{"compound": "Ti5VRh6", "space_group": "No. 71", "system": "(001) facet, thickness t = 6.0 Å", "method": "DFT-PBEsol", "work function [eV]": 4.44}
{"compound": "Rb3K2AgSb2", "space_group": "No. 166", "system": "(10-10) facet, thickness t = 8.7 Å", "method": "AM05", "work function [eV]": 1.23}
{"compound": "Ba4CaZn", "space_group": "No. 123", "system": "(101) facet, thickness t = 8.0 Å", "method": "r²SCAN+rVV10", "work function [eV]": 2.44}
{"compound": "Rh4Co", "space_group": "No. 12", "system": "(001) facet, thickness t = 5.6 Å", "method": "SOGGA", "remark": "doubtful", "work function [eV]": 4.92}
{"compound": "LuAu3", "system": "(100) thin film, thickness ~7 Å, Pd replacing the outermost Au atoms", "method": "DFT-PBEsol", "work function [eV]": 4.18}
{"compound": "VPt4", "space_group": "No. 87", "system": "(110) facet, thickness t = 8.7 Å", "method": "r²SCAN+SOC", "work function [eV]": 5.07}
{"compound": "ordered CrTeBr0.5I0.5", "space_group": "No. 25", "system": "2D sheet, 1L", "method": "rVV10", "remark": "doubtful", "work function [eV]": 5.66}
{"compound": "ZrTa2WC4", "space_group": "R3m", "system": "(11-20) surface, 6.3 Å film", "method": "optB88-vdW", "work function [eV]": 4.23}
{"compound": "ZrSb", "space_group": "No. 63", "system": "(010) facet, thickness t = 10.4 Å", "method": "DFT (LDA)", "work function [eV]": 4.76}
{"compound": "Ta5W4Ru", "system": "(110) thin film, thickness ~9 Å, Cu replacing the outermost Ru atoms", "method": "vdW-DF2", "work function [eV]": 4.95}
{"compound": "Ta2W3", "space_group": "No. 166", "system": "(10-11) facet, thickness t = 15.0 Å", "method": "DFT-HSE06", "work function [eV]": 3.50}
{"compound": "Pt2Cu", "space_group": "No. 139", "system": "(001) facet, thickness t = 16.7 Å", "method": "DFT-HSE06", "work function [eV]": 5.88}